| compound | symmetry | system | method | remark | equilibrium activation energy of diffusion by N vacancies, from its most stable site (Ta-rich) [eV] | equilibrium activation energy of diffusion by N vacancies, from its most stable site (N-rich) [eV] |
|---|---|---|---|---|---|---|
| TaN | P-6m2 | dissolved Ge, rich limits set by the pure elements or spontaneous vacancies, ignoring other compounds | r2SCAN | this method missed its lab check; may not be converged with the cell's size; this route is in doubt | 6.71 | 14.19 |